[ωB97M-V//r²SCAN+rVV10] α-AlF3(01-12) at its fivefold site, reaction Al* + 3 F* + SiH4(g) → Al vacancy + AlHF2(g) + SiH3F(g) at a top Al atom (originally bonded to 5 F), 1.92 nm² cell (remark: r2SCAN+rVV10 missed its lab check on which materials etch): overall reaction energy, normalized per atom removed = 5.87 eV
[rev-vdW-DF2//r²SCAN+rVV10] ZrF4(s) (space group C2/c), etch reaction ZrF4(s) + 2 C2H6(g) → ZrF2(C2H5)2(g) + 2 HF(g) (remark: only r2SCAN+rVV10 has a lab check's verdict): overall reaction energy, normalized per atom removed = 6.79 eV